Simulation summary

Formula; Space group; System; Functional; Remark; Result
AuAl8; I4/mmm; (100) surface, t_film = 8.5 Å; PBEsol; -; calculated electronic band gap 0.0 eV
Sr2Cu3ZnSn4; P-4m2; neutral Sn vacancy (site 1 of 3), 30-atom cell; PBEsol; -; D(E) averaged from about 0.4 eV below to about 0.4 eV above E_F 0.373 states/eV per atom
HgZn5Se6; R3; neutral Zn interstitial, 24-atom cell, from the pure elements; r2SCAN; -; formation energy E_f 2.0 eV
SnSi4C; Imm2; neutral V_Sn, 30-atom host supercell, chemical potentials taken from the elemental phases; LDA; doubtful: it includes the strain energy of another functional's geometry; formation energy E_f 1.3 eV